DFT results

At the LAK ΔSCF on r2SCAN geometries level, the nearest metal to an H on metal at an O vacancy holding one H (charge -1; with two electrons trapped on metals) in amorphous indium gallium zinc oxide with an atomic ratio of In:Ga:Zn = 2:1:3 (remark: not checked against measurements; a learned potential made the glass; without the cell's charged background, about 0.2 eV higher per unit of positive charge; most sites may ionize in a larger cell; some sites aren't minima in HSE06; some sites include a lasting rearrangement of the glass; most sites are probably less stable than at charge +1) shows a core-level In 3d binding-energy shift (relative to its element's mean in the defect-free film, mean over the 3 sites where it's bonded to 4 O and 1 H) of -0.05 eV, a core-level In 3d binding-energy shift (relative to its element's mean in the defect-free film, mean over the 5 sites where it's bonded to 5 O and 1 H) of -0.22 eV, a core-level Zn 2p binding-energy shift (relative to its element's mean in the defect-free film, mean over 11 sites where that is Zn) of 0.18 eV, a core-level Zn 2p binding-energy shift (relative to its element's mean in the defect-free film, lowest of 11 sites where that is Zn) of -0.18 eV, a core-level Zn 2p binding-energy shift (relative to its element's mean in the defect-free film, highest of 11 sites where that is Zn) of 0.61 eV and a core-level Zn 2p binding-energy shift (relative to its element's mean in the defect-free film, mean over the 8 sites where it's bonded to 3 O and 1 H) of 0.27 eV. According to r²SCAN, Au diffusion by exchange with a vacancy in AlTa₂C (P6₃/mmc, no. 194) (on Al's site, paired with a vacancy of Al) has a magnetic moment of Au (in the lowest state) of 0 μB, a relaxation volume (in the lowest state) of 2.5 Å³, a shortest Au-Ta distance (in the lowest state) of 2.87 Å and a shortest Au-Al distance (in the lowest state) of 2.98 Å. At the DD-r2SCAN level, the complex formed by Fe substituting for Ga and In substituting for Ga in hexagonal gallium mononitride (net spin 5 μB at charge 0 and 4 μB at charge -1, in a metastable form at charge -1) (remark: such values missed their lab check) shows a vertical emission energy if radiative (electron capture at charge 0) of 0.06 eV, a vertical photoionization energy (electron release from charge -1) of 1.16 eV, a vertical emission energy if radiative (hole capture at charge -1) of 2.53 eV and a vertical photoionization energy (hole release from charge 0) of 3.64 eV. At the r²SCAN level, a Zn atom (bonded to 4 O; 2.40 Å from the defect) at interstitial H (charge +1; as a hydroxyl; nearest metals Zn at 2.4 Å, Zn at 2.4 Å, Zn at 2.5 Å, Zn at 2.5 Å and In at 3.0 Å) in amorphous In-Zn oxide (In:Zn = 1:3) (remark: such values missed their lab check; a learned potential made the glass; includes a lasting rearrangement of the glass; the sign means little, as η is near 1) shows a quadrupole coupling C_Q of ⁶⁷Zn of -21.6 MHz and a field-gradient asymmetry η of 1. At the rev-vdW-DF2 level, the reaction Hacac* → acac* + H* on Ir(100) (Hacac: acetylacetone (enol), acac: acetylacetonate) (remark: not checked against measurements) shows a reaction energy (each species adsorbed separately) of -0.12 eV. At the B2GP-PLYP-D3(BJ)//ωB97X-D3(BJ) level, the gas-phase dissociative electron attachment e⁻ + CoH(cod) → Co(cod)⁻ + H (cod: 1,5-cyclooctadiene) (remark: not checked against measurements; a ground state's spin is unsure; spin-contaminated; an electronic state is unsure) shows a thermochemical threshold energy at 0 K of 2.52 eV. At the transition-state theory on PBEsol with r2SCAN+rVV10's prefactor level, a single W adatom on Cu(111) under 1.5% of biaxial tension (remark: not checked against measurements; only a scale, as the barrier is under 3 kT) shows a rate per path of hopping in the easiest direction (25 °C) of 9.4e+11 s⁻¹, a rate per path of hopping in the easiest direction (100 °C) of 1e+12 s⁻¹, a rate per path of hopping in the easiest direction (250 °C) of 1.1e+12 s⁻¹ and a rate per path of hopping in the easiest direction (400 °C) of 1.2e+12 s⁻¹. According to LAK on r2SCAN geometries, an O atom (bonded to 1 In and 2 Ga; 3.52 Å from the defect) at interstitial H (charge -1; as H on metal; nearest metals Ga at 1.5 Å, Ga at 2.6 Å, Ga at 2.7 Å, In at 2.8 Å and Ga at 3.1 Å) in amorphous indium gallium oxide with an atomic In:Ga ratio of 1:5 (remark: such values missed their lab check; a learned potential made the glass; usually not the lowest form at this charge; includes a lasting rearrangement of the glass) has a quadrupole coupling C_Q of ¹⁷O of 3.61 MHz. According to r²SCAN, the complex formed by Al substituting for Ge and N substituting for O in rutile germanium(IV) oxide (P4₂/mnm, no. 136) (charge +4, C1 symmetry, local vibrational mode: the 4th highest of 4 found about its light atoms, mainly a stretch of O-Al) (remark: its lab check passed, but had no case like this; the defect has a further local mode, which wasn't calculated; further local modes may be missing; may lie within the host's longitudinal optical band) has a harmonic wavenumber of 886 cm-1. According to r2SCAN on r2SCAN+rVV10 geometries, a free-standing (111) film of 6 cation layers cut from polar orthorhombic (Pca21) HfO2 (polar axis c, with 1 × (OH⁻ added on the positive face and H⁺ added on the negative face), doped with 1 Al for Hf and 1 interstitial H per 45 Å² cell, dopants in the outermost cation layer at the polarization's positive face) (remark: not checked against measurements) has a solution energy (taking up corundum and H2O and giving off monoclinic HfO2) of -0.391 eV per Al. According to HISS, interstitial H in amorphous In-Sn-Zn oxide (In:Sn:Zn = 1:1:1) (Fermi level at the conduction band minimum, against ½H2) (remark: a learned potential made the glass; not checked against measurements; some of its traps are shallow in r2SCAN, and may ionise in a larger cell) has a standard deviation over sites of the formation energy (charge -1) of 0.52 eV. According to LAK on r2SCAN geometries, rutile GeO₂ (P42/mnm) with a 2.08% Sb fraction on the Ge sublattice (7.5×10²⁰ cm⁻³) (periodic array of neutral dopants, at the undoped r2SCAN lattice, no spin-orbit coupling) (remark: not checked against measurements) has a Fermi level above the conduction band edge (undoped host with as many electrons in rigid bands) of 0.874 eV and a density of states at the Fermi level (undoped host with as many electrons in rigid bands) of 1.6e+21 per eV per cm³. According to r2SCAN+rVV10//rev-vdW-DF2, SiHCl₃/CO-covered tetragonal MoSi₂(112) (Si-terminated, 8.1 CO/nm²) (1.24 nm² cell) (remark: the same calculation in rev-vdW-DF2 missed its lab check on clean surfaces; the surface itself rearranges; the layer rearranges into a lower form than its reference; an adsorbed state may be short-lived; the layer has a lower arrangement that the search missed; may include a further rebuilding of the surface) has an adsorption energy (negative if bound) of -0.43 eV and a change in adsorption energy from the clean surface (positive if weaker) of -0.02 eV. At the HISS level, P on Si's site near the interface of HfO2 on Si(001) (0.4 Å into the Si from interface 1, the upper (001) face of Si against HfO2) (remark: one site in one model; one charge is only metastable; includes a wider rearrangement of the stack; the same calculation in HSE06 missed its lab check) shows a transition level above valence band of Si (+1/0) of 2.22 eV. According to r2SCAN+rVV10, the reaction O-SiH2Me* + O3 → O-SiHMe(OOOH)* (oxidant's insertion; following O-H* + SiH3Me → O-SiH2Me* + H2; the grafted Si is bonded to one O of the surface) on α-cristobalite SiO2(101) with 4.9 single silanols per nm² (1.63 nm² cell) has a zero-point correction to the activation barrier (from the adsorbed state) of -0.07 eV, a zero-point correction to the transition-state energy (relative to the separated reactants) of -0.03 eV, a zero-point correction to the adsorption energy before reaction of 0.03 eV and a zero-point correction to the reaction energy (from the separated reactants to the product) of 0.19 eV. At the harmonic transition-state theory on RPBE//rev-vdW-DF2 level, the reaction Rh(cod)(Cp)* → Rh(cod)* + (Cp)* on Rh(111) precovered with 5.7 NH per nm² (1.57 nm² cell, cod: 1,5-cyclooctadiene) (remark: the barrier may be too high, as the path starts above the reactants' lowest state; a lower path may have been missed; may be too fast, as any rise to the separated fragments isn't counted; the reactant is unbound in this method, so this means little) shows a log10 of the forward rate constant in s⁻¹ (200 °C) of -19.2, a log10 of the forward rate constant in s⁻¹ (300 °C) of -13.6 and a log10 of the forward rate constant in s⁻¹ (400 °C) of -9.6.